Simulation summary

When the (11-20) AlTi surface (P-6m2, #187) (t_film = 7.1 Å) is calculated with GGA-PBE (remark: doubtful: it includes the strain energy of another functional's geometry), the surface energy per unit area is 1.52 J m⁻².
When the (100) GeSiW surface (I4mm, #107) (t_film = 6.5 Å) is calculated with GGA-PBE (remark: doubtful: it includes the strain energy of another functional's geometry), the surface energy per unit area is 2.29 J m⁻².
When the (100) Ca2MgPdPt surface (Imm2, #44) (t_film = 8.7 Å) is calculated with SevenNet-l3i5 (machine-learned potential), the surface energy per unit area is 0.71 J m⁻².
We ran DFT-LDA on the (001) scheelite-type INaO4 surface (t_film = 8.5 Å) and found that its surface energy per unit area is 0.35 J m⁻².
When the (100) Ge2Si2TaTi surface (C2, #5) (t_film = 6.4 Å) is calculated with PET-OMAD-S (machine-learned potential), the surface energy per unit area is 1.90 J m⁻².
When the (11-20) surface of trigonal BaSi2 (P-3m1) (10.2 Å film) is calculated with GGA-PBE, the surface energy per unit area is 0.45 J m⁻².
When the (111) surface of Nb (Im-3m) (12.3 Å film) is calculated with optB88-vdW (remark: doubtful: it includes the strain energy of another functional's geometry), the surface energy per unit area is 2.51 J m⁻². Experiment gives Nb (Im-3m) a mean surface energy of 2.1 J/m² (high temperature, near melting point).
When the (001) MoTi surface (P21/m, #11) (t_film = 15.2 Å) is calculated with GGA-PBE, the surface energy per unit area is 2.21 J m⁻².
When the (10-10) Al3Cu surface (P-3m1, #164) (t_film = 9.7 Å) is calculated with GGA-PBE (remark: doubtful: it includes the strain energy of another functional's geometry), the surface energy per unit area is 0.63 J m⁻².
We ran SevenNet-0 (machine-learned potential) on the (100) AsIn5N2P2 surface (I-4m2, #119) (t_film = 3.9 Å) and found that its surface energy per unit area is 0.45 J m⁻².
When the (10-10) AgCo surface (P63/mmc, #194) (t_film = 4.6 Å) is calculated with PET-OMat-S (machine-learned potential) (remark: doubtful), the surface energy per unit area is 0.87 J m⁻².
When the (111) surface of PbF2 (Fm-3m) (10.4 Å film) is calculated with GGA-PBE, the surface energy per unit area is 0.20 J m⁻².
We ran GGA-PBE on the (11-20) FePd surface (R-3m, #166) (t_film = 4.0 Å) (remark: doubtful: it includes the strain energy of another functional's geometry) and found that its surface energy per unit area is 1.82 J m⁻².
We ran GGA-PBE on the (11-20) Mo2N3W surface (P-6m2, #187) (t_film = 7.1 Å) (remark: doubtful: it includes the strain energy of another functional's geometry) and found that its surface energy per unit area is 1.87 J m⁻².
When the (0001) beta-N4Si3 surface (t_film = 4.4 Å) is calculated with GGA-PBE (remark: doubtful: it includes the strain energy of another functional's geometry), the surface energy per unit area is 2.83 J m⁻². In experiments on N4Si3 (phase not stated), the mean surface energy is 1.8 J/m² (powder, clean, not oxidised).
When the (11-20) ordered Mg0.75Zn0.25O surface (R-3m, #166) (t_film = 4.5 Å) is calculated with GGA-PBE, the surface energy per unit area is 2.04 J m⁻².
When the (001) Au2Cu3 surface (C2/m, #12) (t_film = 11.1 Å) is calculated with EAM (force field), the surface energy per unit area is 1.49 J m⁻². As measured, Cu0.6Au0.4 (alloy) has a mean surface energy of 0.93 J/m² (1123 K).
When the (110) InP surface (t_film = 8.4 Å) is calculated with Vashishta (force field), the surface energy per unit area is 0.60 J m⁻². In the lab, it shows a surface energy of 0.86 J/m² ((110) face, fracture surface energy).
We ran GGA-PBEsol on the (100) Ru2TaTi surface (Pmma, #51) (t_film = 6.6 Å) and found that its surface energy per unit area is 2.55 J m⁻².
We ran GGA-PBE on the (10-10) cinnabar-type HgSe surface (t_film = 9.8 Å) (remark: doubtful: it includes the strain energy of another functional's geometry) and found that its surface energy per unit area is 0.21 J m⁻².
We ran DFT-LDA on the (110) AlHfPd surface (F-43m, #216) (t_film = 8.7 Å) (remark: doubtful: it includes the strain energy of another functional's geometry) and found that its surface energy per unit area is 1.75 J m⁻².
We ran PET-OMat-S (machine-learned potential) on the (100) surface of Pt2Mo-type VNi2 (Immm) (6.2 Å film) and found that its surface energy per unit area is 2.66 J m⁻².
When the (111) Au3Cu surface (Pm-3m, #221) (t_film = 4.6 Å) is calculated with GGA-PBE (remark: doubtful: it includes the strain energy of another functional's geometry), the surface energy per unit area is 0.72 J m⁻².
We ran PET-MAD-S 1.6 (machine-learned potential) on the (001) FeSi-type RuSi surface (P213, #198) (t_film = 21.3 Å) and found that its surface energy per unit area is 2.33 J m⁻².